Formula  Space group  Case  Theory  Remark  Result  observed
Pb3S2Te  P-3m1  -  optB86b-vdW  -  calculated bandgap 0.40 eV  -
silver disilicate  P2/c  +3% axial strain in the [010] direction  GW (G₀W₀@PBEsol)  -  optical absorption threshold at 10 per micron 2.631 eV; optical reflectivity at a wavelength of 589 nm 17.52 %; refractive index at a wavelength of 589 nm 2.433; 589 nm extinction coefficient 0.121; refractive index at a wavelength of 193 nm 2.031; 193 nm extinction coefficient 0.840  -
Hf4SnS7Se3  P3m1  +2.4% uniaxial strain along [11-20]  r²SCAN+D3(BJ)  -  strain-induced change in total energy 5.244 meV per atom; tension-positive uniaxial stress 3.028 GPa  -
TaRhCoZn  F-43m  under biaxial strain of +3.6% in the (110) plane  PBEsol+DMFT  -  calculated bandgap 0.00 eV  -
Y3ZrRh4  P4/mmm  under biaxial strain of -2% in the (001) plane  MS-B86bl  doubtful: the k-mesh, or the interpolation on it, may be too coarse  DOS near E_F (about ±0.2 eV) 0.462 states/eV per atom  -
cesium silicofluoride  Fm-3m  at the lattice parameters of Cs2RuF6  r²SCAN  -  calculated smallest direct gap 7.893 eV  -
CrZrN2  C2/m  spins up-up-down  BLYP  -  DOS near E_F (about ±0.4 eV) 0.498 states/eV per atom; spin polarization P close to the Fermi level 4.57 %; max. atomic spin moment m_s 2.515 Bohr magnetons; relative energy (ferromagnetic start = 0) 106.2 meV per Cr atom  -
α-molybdenum monoboride  -  +2% axial strain in the [001] direction  PET-OMat-S (machine-learned potential)  -  strain-induced change in total energy 4.451 meV per atom; tension-positive uniaxial stress 6.659 GPa  -
A15 V3Al  -  -  PBEsol+DMFT  -  calculated bandgap 0.00 eV  band gap = 0 eV (A15, a metal, no gap)
Ag2Sn3PbAs6  P1  -  MACE-MPA-0 (machine-learned potential)  -  bulk modulus 44 GPa  -
Mo10B4AsP  I422  +2% axial strain in the [100] direction  PET-OMAD-S (machine-learned potential)  -  average volume per atom 12.5 Å³/atom  -
CuNb2Sb3  P-4m2  -  GGA-PBEsol  -  DOS near E_F (about ±0.2 eV) 0.582 states/eV per atom; Hill-averaged shear modulus G_H 82.44 GPa; VRH-averaged elastic modulus E 205.5 GPa; elastic constant C11 207.4 GPa; elastic constant C12 106.8 GPa; elastic constant C13 85.13 GPa  -
Hf4Ir2Co  R-3m  -  GGA-PBEsol  -  DOS near E_F (about ±0.2 eV) 0.632 states/eV per atom; spin polarization P close to the Fermi level 20.19 %; max. atomic spin moment m_s 0.783 Bohr magnetons  -
LaMnP2  R-3m  -  SCAN+rVV10  -  DOS near E_F (about ±0.2 eV) 0.615 states/eV per atom; average electron speed at the Fermi level 4.668 10⁵ m/s; spin polarization P close to the Fermi level 56.73 %; max. atomic spin moment m_s 3.784 Bohr magnetons  -
Cs2PtBi2  Cmcm  -  MACE-MPA-0 (machine-learned potential)  -  Hill-averaged shear modulus G_H 7.62 GPa; VRH-averaged elastic modulus E 19.94 GPa; ν_H 0.308; longitudinal wave speed c_L in a polycrystal 2.010 km/s; aggregate shear-wave velocity V_S 1.058 km/s; θ_D^el 100.7 K  -
fcc argon  Fm-3m  -  LDA  doubtful  reciprocal of the direction-averaged inverse hole effective mass 3.239 m_e  -